Formula, Space group, Theory, Remark, Electron effective mass m* [m₀]
Hf2TiSnS8, "C2/m, No. 12", rVV10, -, 0.55
Sc5AgSe4S4, Imm2, GGA-PBEsol, -, 0.57
titanium(II) chloride (TiCl2), "Cm, No. 8", r2SCAN+D3(BJ), doubtful, 1.22
Mg6S5Se, "C222, No. 21", TPSS, -, 0.26